Computed values

With r²SCAN+rVV10 shifted to the HSE06 gap, we obtain for MoTeSe (P-3m1) a calculated absorption onset energy minus bandgap of 0.70 eV, a photon energy hν at the 10 per micron onset of direct absorption of 1.80 eV, an optical absorption coefficient for vertical transitions at a wavelength of 589 nm of 25 per μm and an ideal solar cell efficiency η (thickness L = 0.5 μm, direct absorption) of 14.0 %.